First-principles data

PBEsol predicts that a neutral missing Si atom in Cu3Si2 (space group R-3m) (calculated in a cell of 35 atoms) has a density of states within about 0.4 eV of the Fermi level of 0.310 states/eV per atom.
r2SCAN predicts that the (100) face of KMnSb (space group P4/nmm) (4.5 Å slab) (remark: not the ground state) has a net magnetic moment of 1.5 μB/atom.
SevenNet-0 (machine-learned potential) gives La5NS4 (space group R-3m) a bulk modulus of 87 GPa.
HISS predicts that TaMo3Ge4Si4 (space group Pm) has a density of states within about 0.4 eV of the Fermi level of 0.148 states/eV per atom.
MS1 predicts that Ba3In2As4 (space group C2/m) (remark: doubtful: it includes the strain energy of another functional's geometry) has a formation energy of -0.9 eV/atom.
MACE-MPA-0 (machine-learned potential) predicts that FeCoPd2AsP (space group I212121) has a shear modulus (Hill average) of 50.56 GPa, a Young's modulus (Hill average) of 138.4 GPa, a highest zone-centre vibration of the computed cell of 355.2 cm⁻¹, an energy of mixing from FeCoPd2P2 and FeCoPd2As2 in the P-4m2 structure of 2.631 meV/atom, a Poisson's ratio (Hill average) of 0.369 and a longitudinal speed of sound in a polycrystal of 5.193 km/s.
vdW-DF3-opt2 gives Au4GeSb3 (space group Pm-3m) a density of states within about 0.4 eV of the Fermi level of 0.449 states/eV per atom.
r2SCAN+D3(BJ)-ATM predicts that Mo substituting for Nb in Mg3Nb6O11 (space group P-3m1) (substitution level 1/12) has a net spin moment of the cell of 1 μB and a largest spin moment on one atom of 0.580 μB.
r2SCAN+rVV10 gives Ge substituting for Ti in 1T-TiTe2 (space group P-3m1) (25% Ge-doped) a lattice constant a of 3.887 Å, a lattice constant c of 6.417 Å, a mean distance from the doped site to its 6 nearest neighbours of 2.827 Å and a change in volume per atom of 2.691 %.
PBEsol predicts that SrS3 (space group P-421m) has a lowest optical phonon at the zone centre (negative if imaginary) of 92.72 cm⁻¹, a mean electronic relative permittivity of 7.096 and a long-wavelength refractive index (mean over directions) of 2.664.
HSE06 predicts that a thin film exposing the (001) face of Fe3Co4 (~10 Å slab cut parallel to {100} of the cubic parent structure, with Mn occupying the outermost Co sites) has a net magnetic moment of 3.0 μB/atom.
rVV10 predicts that Sb substituting for Se in AgSe2NbO7 (space group Cmcm) (substitution level 1/8) has a substitution energy of -1.0 eV.
HSE06 gives the (001) face of LaScO3 (space group P21/m) (6.4 Å slab) a surface energy of 0.6 J/m2.
r2SCAN gives Pt substituting for Cd in stannite-type Cu2CdSnTe4 (substitution level 1/4) a substitution energy of 1.2 eV.
r2SCAN gives CeRuAsO (space group P4/nmm) a density of states within about 0.2 eV of the Fermi level of 0.647 states/eV per atom, a spin polarisation near the Fermi level of 66.94 % and a largest spin moment on one atom of 0.682 μB.
r2SCAN+D4 gives As substituting for N (site 1 of 5) in Ga8N5P3 (space group P3m1) (substitution level 1/15) a substitution energy of 0.5 eV.